DFT results

With r2SCAN meta-GGA, we obtain for ClCs₂I₃Mg (Immm) a crystallographic density D_x of 4.001 g/cm3, a mean nearest-neighbor separation of 3.080 Å, an a of 5.108 Å, a b of 5.941 Å, a c of 19.32 Å and a mean bond length between the Mg site and its 2 nearest neighbours of 2.554 Å.
Calculations on CoIn₂O₆Ti (R3) ((0001) biaxial strain, ε_∥ = +2.25%, ε_⊥ = 0) with HSE06 hybrid DFT yield a calculated bandgap of 2.93 eV.
With B3LYP, we obtain for CsPSr (P4/nmm) (keeping the CsCaP lattice) a calculated bandgap of 2.60 eV.
Calculations on zinc pyrophosphate (P2₁/c) with MS1 yield an effective mass of electrons of 0.43 m_e.
Calculations on GdScSn (I4/mmm) with rMS-RPBEl (remark: doubtful: it includes the strain energy of another functional's geometry) yield a ΔH_f of -0.70 eV/atom.
With rev-vdW-DF2, we obtain for WSnS2Se2 (R3m) a V/N of 21.6 Å³/atom.
With HSE06 hybrid DFT, we obtain for potassium azide (R3̄m) a calculated direct band gap of 5.763 eV and a hole effective mass m_h* harmonically averaged over directions of 2.152 m_e.
Calculations on InGeTe3 (P-31m) (+1% biaxial strain in the (0001) plane, other dimensions held) with rev-vdW-DF2 yield an E(ε) − E(0) of 1.662 meV per atom and an average in-plane stress (σ_xx + σ_yy)/2 (tensile > 0) of 0.871 GPa.
With DD-r2SCANH, we obtain for LiAs3O8 (C2/m) (+3% biaxial strain in the (001) plane, other dimensions held) a calculated direct band gap of 3.886 eV.
Calculations on Al₈Ir₃Pt₂Rh₃ (Fmm2) (ordered, space group Fmm2, 71% unlike pairs) with r2SCAN+SOC (remark: doubtful: it includes the strain energy of another functional's geometry) yield an energy per atom referenced to the Fmm2-ordered phase with 57% unlike pairs of -5.396 meV per atom.
Calculations on Au₂InSn (P4/mmm) with HSE12s (remark: without LO-TO splitting) yield a top zone-centre optical mode of 189 cm⁻¹.
With DFT-LDA, we obtain for Sb2SSe2 (R3m) (remark: doubtful) a hole effective mass m_h* harmonically averaged over directions of 1.688 m_e.
With HSEsol, we obtain for Br₄Cs₂F₂Ti (C2/m) a photon energy at which the absorption coefficient reaches 10 μm⁻¹ of 3.104 eV, a reflectance (589 nm) of 9.203 %, a refractive index n (λ = 589 nm) of 1.871, a k (589 nm) of 0.000, a refractive index n (λ = 193 nm) of 1.446 and a k (193 nm) of 0.186.
With DFT (PBEsol), we obtain for CuNi₂ (P3̄m1) (ε_biax = -0.75% in the (0001) plane) a density of states within about 0.2 eV of the Fermi energy of 1.326 states/eV per atom, a mean Fermi speed of 2.513 10⁵ m/s, a spin polarization near E_F of -67.16 %, a largest local magnetic moment (spin contribution) of 0.446 μ_B, a MCA energy (positive for easy-axis anisotropy) of -0.069 meV per atom and a uniaxial magnetocrystalline anisotropy constant K_u (positive for easy axis) of -1.042 MJ/m³.
With HSE06 hybrid DFT, we obtain for SnGe3 (P-4m2) a calculated bandgap of 0.00 eV.
With HSE06 hybrid DFT, we obtain for PtRu₃ (Imm2) (+3% shear, axes [100] and [010]) a calculated bandgap of 0.00 eV.
Calculations on NbRu₃VW (P4mm) ((001) biaxial strain, ε_∥ = +1.6%, ε_⊥ = 0) with DFT (PBEsol) yield a density of states within about 0.2 eV of the Fermi energy of 0.972 states/eV per atom, an E(ε) − E(0) of 12.31 meV per atom and an average in-plane stress (σ_xx + σ_yy)/2 (tensile > 0) of 8.582 GPa.
Calculations on AsB₄NP₂ (Pmm2) with vdW-DF3-opt2 yield a ΔH_f of 0.21 eV/atom.
Calculations on Br₂O₂Se (P4/mmm) with RPA@r2SCAN yield a ΔH_f of 0.15 eV/atom.
Calculations on C₂Mo₂V (R3̄m) with SevenNet-l3i5 (machine-learned potential) yield a lowest Γ-point phonon frequency excluding acoustic modes (imaginary reported as negative) of 104.4 cm⁻¹.
With BEEF-vdW, we obtain for Al₂CoCu (P4/mmm) a ΔH_f of -0.41 eV/atom.
With DFT (PBEsol), we obtain for CoIn₂Ni₉ (P4/mmm) a V/N of 11.8 Å³/atom.
Calculations on Cr7Ga3 (C2/m) (+1.5% uniaxial strain along [010]) with DFT (PBEsol) (remark: doubtful) yield an a of 12.77 Å, a b of 4.069 Å, a c of 5.043 Å, a crystallographic density D_x of 7.583 g/cm3, a mean nearest-neighbor separation of 2.439 Å and a distance from chromium to the closest atom in its first coordination shell of 2.374 Å.
With r2SCAN meta-GGA, we obtain for B₂La₂N₂PdRh (P4̄m2) a ΔH_f of -1.19 eV/atom.